First-principles data

formula, space group, case, theory, remark, result
"amorphous Si₃N₄ (NH₂: 4.3 nm⁻², NH: 4.3 nm⁻²)", -, "surface Si atom (bonded to 5 N; 3.0 Å below the adsorbate-free surface's top heavy atom) beside reacted benzaldehyde (inserted into a surface Si-N bond), adsorbed at a surface density of 0.86 × 10¹⁴ per cm²", r2SCAN on r2SCAN+rVV10 geometries, "one small patch, and a learned potential made the glass; the surface is metastable, as it has a lower form; other products may be lower", "Bader charge of Si (ground state) 3.08 e; Bader charge of Si (with the core hole, counting its charge) 2.92 e"
alpha-quartz silicon dioxide, "P3₂21, No. 154", "substitutional S impurity at the O site paired with a F interstitial, net charge +1 e", r²SCAN, -, Bader charge of Si (one atom 3.1 Å from the defect's centre) 3.24 e; Bader charge of O (mean over 2 atoms 3.3 Å from the defect's centre) -1.61 e; Bader charge of O (mean over 3 atoms 3.4 Å from the defect's centre) -1.61 e
Si(100)-(2×1):F with F–Si–Si–F dimers, -, "surface Si atom (bonded to F and 2 Si, and to N of the adsorbate; 1.3 Å below the adsorbate-free surface's top heavy atom) beside intact adsorbed SiMe3(NMe2), adsorbed at a surface density of 0.85 × 10¹⁴ per cm²", r2SCAN on r2SCAN+rVV10 geometries, -, "Bader charge of Si (ground state) 1.26 e; Bader charge of Si (with the core hole, counting its charge) 0.21 e"